Simulation summary

We ran r2SCAN on the (110) facet of Si-III (top layer Si, then 2 Si) and found that its outward displacement of the outermost Si atoms relative to the slab centre is 0.15 Å.
When the (100) facet of A15 Zr₃Au (top layer a half layer of Zr, then Zr₂Au) is calculated with r2SCAN, the outward displacement of the outermost Zr atoms relative to the slab centre is -0.17 Å.
When the (011̄2) facet of delafossite CoPdO₂ (top layer O, then CoPd) is calculated with r2SCAN+U, the outward displacement of the outermost O atoms relative to the slab centre is -0.04 Å.
We ran r2SCAN on the (312̄) facet of Fe₃Ir₈ (space group C2/m) (top layer Fe₃Ir₈, then Fe₃Ir₈) and found that its outward displacement of the outermost Ir atoms relative to the slab centre is -0.06 Å and its outward displacement of the outermost Fe atoms relative to the slab centre is -0.02 Å.
When the (001) facet of SrAgBiSe₃ (space group P2₁/m) (top layer Se, then BiSe) is calculated with r2SCAN+rVV10, the outward displacement of the outermost Se atoms relative to the slab centre is -0.01 Å.
We ran r2SCAN on the (111) facet of Ba₃Sn₅ (space group Cmcm) (top layer Ba, then Ba and Sn) and found that its outward displacement of the outermost Ba atoms relative to the slab centre is -0.31 Å.
We ran r2SCAN on the (111) facet of alpha-Zn₂V₂O₇ (top layer O, then O, O and ZnV₂O) and found that its outward displacement of the outermost O atoms relative to the slab centre is -0.18 Å.
We ran r2SCAN on the (110) facet of Sr₂AgAuO₄ (space group C2/m) (top layer a half layer of SrAg, then O) and found that its outward displacement of the outermost Ag atoms relative to the slab centre is -0.82 Å and its outward displacement of the outermost Sr atoms relative to the slab centre is -0.32 Å.
We ran r2SCAN on the (331) surface of cubic HfO2 (space group Fm-3m) (ending in O over Hf) and found that its outward displacement of the outermost O atoms relative to the slab centre is 0.01 Å.
When the (110) surface of Sc3ZnN (space group Pm-3m) (ending in half a plane of Sc over ScZnN) is calculated with r2SCAN, the outward displacement of the outermost Sc atoms relative to the slab centre is -0.46 Å.
We ran r2SCAN on the (10-10) surface of GdCuO2 (space group P63/mmc) (ending in CuO2 over 2 Gd) and found that its outward displacement of the outermost O atoms relative to the slab centre is -0.14 Å and its outward displacement of the outermost Cu atoms relative to the slab centre is -0.17 Å.
We ran r2SCAN on the (0001) facet of hcp Hf (top layer Hf, then Hf) and found that its outward displacement of the outermost Hf atoms relative to the slab centre is -0.10 Å.
When the (010) facet of Ba₃TaAs₃O (space group Pnma) (top layer Ba, then As) is calculated with r2SCAN+rVV10, the outward displacement of the outermost Ba atoms relative to the slab centre is -0.07 Å.
When the (112̄0) facet of Gd₃CdAlS₇ (space group P6₃) (top layer Gd, then GdS₃, S, Gd and S) is calculated with r2SCAN, the outward displacement of the outermost Gd atoms relative to the slab centre is -0.49 Å.
We ran r2SCAN on the (110) facet of SrLaGa₃ (space group Cmcm) (top layer La, then Sr) and found that its outward displacement of the outermost La atoms relative to the slab centre is -0.34 Å.
When the (011̄2) facet of GaRuF₆ (space group R3̄) (top layer F, then 2 F) is calculated with r2SCAN, the outward displacement of the outermost F atoms relative to the slab centre is 0.02 Å.
We ran r2SCAN on the (100) facet of LaYS₃ (space group P2₁/m) (top layer S, then Y (out of YS), S (out of YS) and LaS) and found that its outward displacement of the outermost S atoms relative to the slab centre is -0.27 Å.
When the (010) surface of HoCoGe2 (space group Cmcm) (ending in Ge over Ho) is calculated with r2SCAN, the outward displacement of the outermost Ge atoms relative to the slab centre is -0.06 Å.
When the (100) surface of NaAlO2 (space group Pna21) (ending in O over NaAl) is calculated with r2SCAN, the outward displacement of the outermost O atoms relative to the slab centre is -0.09 Å.
When the (011) surface of LaGaOS2 (space group Pbcm) (ending in GaS over La) is calculated with r2SCAN, the outward displacement of the outermost S atoms relative to the slab centre is -0.07 Å and the outward displacement of the outermost Ga atoms relative to the slab centre is -0.72 Å.
When the (101̄1) facet of Hf₂GaC (space group P6₃/mmc) (top layer a half layer of C, then Ga) is calculated with r2SCAN, the outward displacement of the outermost C atoms relative to the slab centre is -0.34 Å.
When the (100) surface of Ba7In2Se6F8 (space group C2/m) (ending in Se over Se, BaIn, Ba, F, F and Se) is calculated with r2SCAN, the outward displacement of the outermost Se atoms relative to the slab centre is -0.11 Å.
We ran r2SCAN+rVV10 on the (1110) facet of Mg₂Cd₃Se₅ (space group I4̄m2) (top layer Mg₂Cd₃Se₅, then Mg₂Cd₃Se₅) and found that its outward displacement of the outermost Se atoms relative to the slab centre is 0.17 Å, its outward displacement of the outermost Cd atoms relative to the slab centre is -0.49 Å and its outward displacement of the outermost Mg atoms relative to the slab centre is -0.46 Å.
We ran r2SCAN on the (0001) facet of SrB₂S₄ (space group R3̄) (top layer Sr, then 3 S) and found that its outward displacement of the outermost Sr atoms relative to the slab centre is -1.83 Å.
We ran r2SCAN on the (021) facet of Sr₄Ca₃Sn₃N₂ (space group Cmmm) (top layer a half layer of Sn, then Sr) and found that its outward displacement of the outermost Sn atoms relative to the slab centre is -0.28 Å.
We ran r2SCAN on the (112̄0) facet of Bi₆TeO₁₂ (space group R3̄) (top layer Bi, then O and O) and found that its outward displacement of the outermost Bi atoms relative to the slab centre is -0.15 Å.
We ran r2SCAN on the (010) facet of Ca₃Cu₄Si₄ (space group Immm) (top layer Ca₃Cu₄Si₄, then Ca₃Cu₄Si₄) and found that its outward displacement of the outermost Ca atoms relative to the slab centre is -0.10 Å and its outward displacement of the outermost Si atoms relative to the slab centre is 0.07 Å.
We ran r2SCAN on the (103) surface of TbCo2Si2 (space group I4/mmm) (ending in Co over Si) and found that its outward displacement of the outermost Co atoms relative to the slab centre is -0.28 Å.
When the (110) facet of FeV₂S₄ (space group C2/m) (top layer S, then V) is calculated with r2SCAN, the outward displacement of the outermost S atoms relative to the slab centre is 0.13 Å.
We ran r2SCAN+rVV10 on the (001) facet of AgIn₃As₂Te₂ (space group P4̄m2) (top layer a half layer of Ag, then Te) and found that its outward displacement of the outermost Ag atoms relative to the slab centre is -1.45 Å.
We ran r2SCAN+rVV10 on the (101) facet of RbNaS (space group P4/nmm) (top layer Rb, then Na) and found that its outward displacement of the outermost Rb atoms relative to the slab centre is -0.19 Å.
When the (111) facet of KNaMoO₂F₄ (space group P4/nmm) (top layer O, then MoF₃) is calculated with r2SCAN, the outward displacement of the outermost O atoms relative to the slab centre is 0.86 Å.